Computed values

Calculations on a C atom (bonded to 3 H and Al; one of 2 alike) of intact adsorbed AlMe2(OiPr) on Mo(110), with half a layer of O in threefold hollows (2×1) (coverage 0.89 per nm²) with r²SCAN ΔSCF on r²SCAN+rVV10 geometries (remark: not checked against measurements; at best metastable, as a reacted form is lower) yield an initial-state part of the C 1s shift (relative to C bonded to 3 H and Al in gaseous AlMe2(OiPr), after adding the adsorbate-free surface's work function) of 0.34 eV.
With r²SCAN ΔSCF on r²SCAN+rVV10 geometries, we obtain for a C atom (in C2H5Zn; bonded to 3 H and C) of the adsorbed product of the step N-H* + ZnEt2 → N-ZnEt* + C2H6 on TiN(111), with a full layer of NH in the places of the next N (coverage 1.08 per nm²) (remark: not checked against measurements; an idealized termination; the product may have lower forms) an initial-state part of the C 1s shift (relative to C bonded to 3 H and C in gaseous ZnEt2, after adding the adsorbate-free surface's work function) of -0.64 eV.
Calculations on a C atom (in C6H18N3Si; bonded to 3 H and N; C-N 1.45 Å) of reacted SiH(NMe2)3 (split into C6H18N3Si (on Pt) and H (on Pt)) on bare Pt(111) (coverage 0.94 per nm²) with r²SCAN ΔSCF on r²SCAN+rVV10 geometries (remark: not checked against measurements; other products may be lower) yield an initial-state part of the C 1s shift (relative to C bonded to 3 H and N in gaseous SiH(NMe2)3, after adding the adsorbate-free surface's work function) of 1.73 eV.
Calculations on a C atom (bonded to O and S, and to O of the surface) of intact adsorbed COS on hydroxylated (-111) face of monoclinic-phase HfO2 bearing 2.3 terminal and 2.3 bridging OH groups per square nanometer (adsorbed at an areal density of 0.76/nm²) with r²SCAN ΔSCF on r²SCAN+rVV10 geometries (remark: not checked against measurements; at best metastable, as a reacted form is lower) yield a ΔEB^IS(C 1s) with respect to C bound to O and S in gaseous COS of 0.55 eV.